DFT results

crystal; space group; functional; remark; magnetic moment per atom [μ_B/atom]
Zr5SnSb3; P63/mcm, No. 193; r²SCAN; -; 0.00
LaTmCu2W4O16; P1, No. 1; HSE06; 4f moments left out; 0.00
Sn2GeSi; I-42d, No. 122; r2SCAN+rVV10; -; 0.00
CuTaO3; R-3, No. 148; r2SCAN+U; -; 0.00
LuNi4As; Cmmm, No. 65; r²SCAN; -; 0.00
Sr4Mg4Co3Sn(PO4)8; P1, No. 1; r2SCAN+U; the magnetic order is undecided; 0.06
AgZnInTe3; C2221, No. 20; r2SCAN+rVV10; -; 0.00
AgCdInS3; P21; r²SCAN; -; 0.00